First-principles data

Task: estimate the PBE result for the beta-Ge3N4(0001) surface (film 7.7 angstroms in thickness) (remark: doubtful: it includes the strain energy of another functional's geometry).
Answer: surface energy 1.92 J/m2

Q: What does PBEsol give for Pb substituting for Sc in Sc2PCl3 [P4/mmm] (1 in 8) (remark: doubtful)?
A: The density of states within about 0.4 eV of the Fermi level is 0.328 states/eV per atom.